formula; space group; case; expt.; theory; remark; result
Bi1 In1 Mg2 O6; R3, No. 146; n-type carriers; -; HSE06 + SOC; -; "thermoelectric power at 600 K and a carrier density of 1e+18 cm⁻³ -451 μV/K; thermoelectric power at 600 K and a carrier density of 1e+19 cm⁻³ -257 μV/K; thermoelectric power at 600 K and a carrier density of 1e+20 cm⁻³ -97 μV/K"
low-temperature monoclinic bismuth phosphate; -; at 300 K; -; r²SCAN; -; "upper cut-off frequency enclosing 50% of the integrated spectral thermal conductivity κ(ω) for 100 nm grains 80 cm^-1; upper cut-off frequency enclosing 90% of the integrated spectral thermal conductivity κ(ω) for 100 nm grains 519 cm^-1"
spinel CdCr2S4; Fd-3m; at 600 K; -; r²SCAN; -; "lattice thermal conductivity κL 6.2 W/(m·K); isotopically pure lattice thermal conductivity 6.3 W/(m·K); κ_lat (grain size 100 nm) 3.8 W/(m·K); lattice component of thermal diffusivity 3.0 mm²/s; CV 2.07 MJ/(m³ K); heat-capacity-weighted relative anharmonic linewidth (% of phonon frequency) 1.4"
Ca1 Cs1 N3 O6; R3, No. 146; n-type carriers; -; r²SCAN + SOC; The electrons are so heavy that they may hop rather than move in bands, which the calculation assumes; "thermoelectric power at 900 K and a carrier density of 1e+18 cm⁻³ -856 μV/K; thermoelectric power at 900 K and a carrier density of 1e+19 cm⁻³ -658 μV/K; thermoelectric power at 900 K and a carrier density of 1e+20 cm⁻³ -460 μV/K; thermoelectric power at 900 K and a carrier density of 1e+21 cm⁻³ -260 μV/K"
Ruddlesden-Popper K3Ni2F7; -; at 300 K; -; r²SCAN+U; -; "phonon thermal conductivity along the a axis 3.3 W/(m·K); lattice contribution to the b-axis thermal conductivity 3.3 W/(m·K); lattice part of the thermal conductivity along c 1.6 W/(m·K)"
yttrium pyrogermanate; P43212, No. 96; -; -; r²SCAN; -; "(s11 + s12) at T = 0 K 3.32 1/TPa; S13 at 0 K -0.99 1/TPa; S33 at 0 K 4.25 1/TPa"
lutetium pyrosilicate; P43212, No. 96; at 600 K; -; r²SCAN; -; "wavenumber below which vibrational modes carry 50% of the heat current 64 cm^-1; wavenumber below which vibrational modes carry 90% of the heat current 131 cm^-1"
Ba6 O1 S2 Se3; C2/m, No. 12; -; -; r²SCAN+rVV10; "has imaginary modes; without LO-TO splitting"; ω_max(Γ) 219 cm^-1
Hg2 Mg1; I4/mmm, No. 139; -; -; r²SCAN; -; "lattice vibrational free energy at 50 K 14 meV atom⁻¹; lattice vibrational free energy at 100 K 4 meV atom⁻¹; lattice vibrational free energy at 200 K -32 meV atom⁻¹; lattice vibrational free energy at 298 K -80 meV atom⁻¹; lattice vibrational free energy at 600 K -270 meV atom⁻¹; lattice vibrational free energy at 1000 K -583 meV atom⁻¹"
Al2 Se1 Te3 Zn1; P1, No. 1; -; -; r²SCAN; -; "n for E ∥ (θ = 51° from z, φ = −62° from x) 2.624; n for E ∥ (θ = 80° from z, φ = 36° from x) 2.641; n for E ∥ (θ = 41° from z, φ = 137° from x) 2.669"
Ba2 Cr1 N3; P-1, No. 2; at 600 K; -; r²SCAN; -; "wavenumber below which vibrational modes carry 50% of the heat current 42 cm^-1; wavenumber below which vibrational modes carry 90% of the heat current 215 cm^-1"
WO3; Pnma; -; WO3 (P21/c): electronic permittivity 5 (300 K), refractive index 2.5 (single crystal, 298 K, mean of principal indices, modified Chaulnes method), size of the birefringence 0.42 (single crystal, 298 K, maximum birefringence, modified Chaulnes method); r²SCAN; has imaginary modes; "ε_inf 7.94; optical refractive index 2.82; birefringence Δn 0.042; normal-incidence reflectance below the band gap 0.227; electronic polarizability αe 8.70 Å³ per formula unit; highest LO frequency of the IR-active modes 913 cm^-1"